{"formula": "LiFeVP2O10H2", "sg": "No. 1", "xc": "r²SCAN+U", "valence-band hole effective mass at an angle of 6° to c [m_0]": 4.2, "effective hole mass along a direction 11 degrees from the crystallographic b axis [m_0]": 12}